crystal & symmetry & case & theory & remark & result \\
\hline
hexagonal HfV$_{3}$B$_{8}$ (hafnium vanadium boride) & #191 & - & PBEsol & without LO-TO splitting & top zone-centre optical mode 898 cm^-1 \\
chalcopyrite ZnSnN$_{2}$ & - & - & PBEsol & - & mean atomic volume 13.4 Å³/atom \\
zincblende SnGe & - & (001) in-plane biaxial strain of +3% & GFN1-xTB (tight binding) & - & mean atomic volume 28.8 Å³/atom \\
KRb3Pd2H4 & Amm2 & - & HSE06 & - & calculated energy band gap 1.57 eV \\